DFT results

Task: estimate the r²SCAN+rVV10 result for GeNbVTe4 in P21.
Answer: magnetic moment 0.00 μB/atom

Q: What does r2SCAN give for a (10-10) slab of NiSn4 in P3121 (non-spin-polarized)?
A: The work function Φ is 4.26 eV.

Task: estimate the PBEsol result for TiRuO3 in R-3.
Answer: magnetic moment 0.00 μB/atom

Q: What does HSE06 give for CsSc5Al2Hf2N10 in P-3m1?
A: The calculated E_gap is 0.87 eV.

Task: estimate the r2SCAN result for Hf2Ga in P63/mmc.
Answer: bulk modulus B 123 GPa

Task: estimate the r2SCAN result for Tl2PdSnSe4 in I4/mcm.
Answer: modulus of rigidity (G) 12 GPa and Young modulus 31 GPa

Task: estimate the r2SCAN result for the (112) surface of CsSr3Zn3Si20 in P42/mmc.
Answer: surface energy σ 0.92 J m-2

Q: What does r2SCAN give for Mg4Zn7O11 in Cc?
A: The ρ is 4.67 g/cc, the energy above the convex hull of competing phases is 37 meV atom⁻¹ and the energy of cohesion is 4.27 eV/atom.

Q: What does r²SCAN+rVV10 give for Bi14GeTcAs8S12 in P3m1?
A: The magnetic moment is 0.00 μB/atom.

Task: estimate the r²SCAN+rVV10 result for Y2MgHfTe6 in P-31m.
Answer: bulk modulus B 32 GPa

Task: estimate the r2SCAN result for ordered BaW0.5Mo0.5O4 in I-4.
Answer: enthalpy of formation -2.82 eV/atom

Task: estimate the r2SCAN result for a (1 0 0) slab of ZrNbC2 in Fd-3m.
Answer: work function Φ 3.45 eV

Q: What does r2SCAN give for LiSrYbAlSbSe2 in P63/mmc?
A: The modulus of rigidity (G) is 33 GPa and the Young modulus is 79 GPa.

Task: estimate the r²SCAN+rVV10 result for CsAlTe2 in C2/c.
Answer: modulus of rigidity (G) 9 GPa and Young modulus 24 GPa

Task: estimate the r2SCAN result for a (1 1 2) slab of TaGa2Si in I4/mmm.
Answer: work function Φ 4.34 eV

Q: What does r2SCAN give for ScHf6TaGe16 in Cmm2?
A: The magnetic moment is 0.00 μB/atom.

Q: What does r²SCAN+rVV10 give for Ti6ZnSb in Pm-3?
A: The volume per atom is 16.8 Å³ per atom.

Task: estimate the r²SCAN+rVV10 result for AlGe2Se in P-3m1.
Answer: calculated E_gap 0.63 eV

Q: What does r²SCAN+rVV10 give for Mg12Cd2SnTe16 in Imm2?
A: The volume per atom is 33.9 Å³ per atom.

Q: What does r2SCAN give for AlHf7Ge15AsO48 in P1 (non-spin-polarized)?
A: The ρ is 5.40 g/cc and the energy of cohesion is 5.73 eV/atom.

Task: estimate the r2SCAN result for FeNi2Zn in P4/mmm.
Answer: ρ 8.59 g/cc, energy above the convex hull of competing phases 72 meV atom⁻¹, energy of cohesion 3.97 eV/atom and Fermi-level density of states 0.75 per eV per atom

Q: What does r²SCAN+rVV10 give for the neutral point defect V_{Te} in Ba2CdTe3 in Pnma (under tellurium-rich conditions)?
A: The formation enthalpy is 2.59 eV.

Task: estimate the r2SCAN result for Ti3WN6 in Ia-3.
Answer: magnetic moment 0.00 μB/atom

Task: estimate the r²SCAN+U result for ordered W0.5Mo0.5O3 in P3.
Answer: enthalpy of formation -2.04 eV/atom